{"formula": "monoclinic Bi₂Ga₂Au₇Mg", "sg": "C2/m", "xc": "r2SCAN meta-GGA", "real part of the dielectric function at 633 nm": -23, "imaginary part of the dielectric function at 633 nm": 17}